A missing gallium atom paired with a sulfur-for-nitrogen substitution in alpha-gallium(III) nitride (charge 0, spin 1, about C1 symmetry, nucleus: Ga with 4 N at 1.93 to 1.96 Å, 1.93 Å from the atom with the most spin, the lower in isotropic coupling's size of 2 such) was studied in HSE06 hybrid DFT (remark: the isotropic part lacks core polarization), where its smallest-magnitude principal value of the ⁶⁹Ga hyperfine tensor equals -48.7 MHz, its intermediate-magnitude principal value of the ⁶⁹Ga hyperfine tensor equals -50.5 MHz and its largest-magnitude principal value of the ⁶⁹Ga hyperfine tensor equals -51.0 MHz.